| Compound | Space group | Case | Functional | Remark | Result |
|---|---|---|---|---|---|
| Ga4SbBi3 | P-43m | - | r2SCAN | doubtful | refractive index at 589 nm 3.470 |
| Pd4In3 | R-3 | under uniaxial strain of +2.25% in the [1-100] direction, other dimensions fixed | r2SCAN | - | mean distance to the nearest neighbour 2.742 Å; shortest distance from Pd to its first shell of neighbours 2.724 Å; longest distance from Pd to its first shell of neighbours 3.649 Å |